Calculated properties

Compound, System, Functional, Remark, Result
Ti-alloyed polar Pca2₁ HfO2 with Ti on 6.25% of cation sites, "(111) film, 0% biaxial strain, Hf30Ti2O64 SQS cell, single domain, axis 1 = long axis, axis 3 ∥ P (fluorite reference)", r²SCAN+rVV10, not checked against measurements, "piezoelectric constant d33,f of a clamped film (along its normal) -1.44 pm/V"
"Pca21-phase HfO2 with Si on 6.25% of cation sites, the Si dopants taking adjacent cation planes normal to the polar phase's c axis in succession", "zero stress, Hf30Si2O64 supercell, single domain, axis 1 ∥ long axis, axis 3 ∥ P (fluorite reference)", HSE, not checked against measurements, "piezoelectric constant d33,f of a clamped film (along c) -3.92 pm/V"
"Gd,Nb-codoped polar orthorhombic Hf0.5Zr0.5O2 (Pca2₁) with 12.5% Gd and 12.5% Nb on the cation sites", "at zero stress, single quasirandom Hf12Zr12Gd4Nb4O64 supercell without domain walls, tensor axes: 1 long axis, 3 along P (P = 0 in fluorite)", r²SCAN+rVV10, not checked against measurements, "piezoelectric constant d33,f of a clamped film (along c) -5.91 pm/V"
polar orthorhombic (Pca21) ZrO2 with Lu on 6.25% of the cation sites and compensating vacancies on 1.56% of the O sites, "(111) film, -2% biaxial strain, Zr30Lu2O63 SQS cell, single domain, axis 1 = long axis, axis 3 ∥ P (fluorite reference)", GGA-PBEsol, not checked against measurements, "piezoelectric constant d33,f of a clamped film (along its normal) -3.25 pm/V"
Ti-alloyed polar Pca2₁ Hf0.5Zr0.5O2 with Ti on 6.25% of cation sites, "(111) film, +1% biaxial strain, Hf15Zr15Ti2O64 SQS cell, single domain, axis 1 = long axis, axis 3 ∥ P (fluorite reference)", r²SCAN+rVV10, not checked against measurements, "piezoelectric constant d33,f of a clamped film (along its normal) -2.04 pm/V"
"AlN (wurtzite), Sc content 45.8% of cation sites", "unstressed single-domain crystal, disorder represented by a single Al26Sc22N48 quasirandom cell", GGA-PBEsol, functionals disagree widely, "piezoelectric constant d33,f of a clamped film (along c) 37.45 pm/V"
polar orthorhombic (Pca21) ZrO2 with Sn on 18.8% of the cation sites, "stress-free, one quasi-random Zr26Sn6O64 cell, single domain, axis 1 the long one and 3 along the polarization as counted from fluorite", r²SCAN, not checked against measurements, "piezoelectric constant d33,f of a clamped film (along c) -7.14 pm/V"
Ce-alloyed polar Pca2₁ ZrO2 with Ce on 6.25% of cation sites, "(111) film, -2% biaxial strain, Zr30Ce2O64 SQS cell, single domain, axis 1 = long axis, axis 3 ∥ P (fluorite reference)", r²SCAN+rVV10, not checked against measurements, "piezoelectric constant d33,f of a clamped film (along its normal) -4.53 pm/V"
wurtzite ZnO with Mg on 50% of the cation sites, "(0001) film at 0% biaxial strain, one quasi-random Zn24Mg24O48 cell, single domain", DFT-LDA, the same calculation in r2SCAN+rVV10 missed its lab check, "piezoelectric constant d33,f of a clamped film (along its normal) 8.31 pm/V"
"GaN (wurtzite), La content 16.7% of cation sites", "(0001)-oriented film at -2% biaxial strain, single Ga40La8N48 special quasirandom structure, monodomain", r²SCAN+rVV10, this method missed its lab check, "piezoelectric constant d33,f of a clamped film (along its normal) 2.05 pm/V"
polar orthorhombic (Pca21) HfO2 with Er on 6.25% of the cation sites and compensating vacancies on 1.56% of the O sites, "(111) film at 0% biaxial strain, one quasi-random Hf30Er2O63 cell, single domain, axis 1 the long one and 3 along the polarization as counted from fluorite", r²SCAN+rVV10, not checked against measurements, "piezoelectric constant d33,f of a clamped film (along its normal) -1.72 pm/V"
wurtzite GaN with Sc on 8.33% of the cation sites, "(0001) film at +3% biaxial strain, one quasi-random Ga44Sc4N48 cell, single domain", DFT-LDA, the same calculation in r2SCAN+rVV10 missed its lab check, "piezoelectric constant d33,f of a clamped film (along its normal) 5.30 pm/V"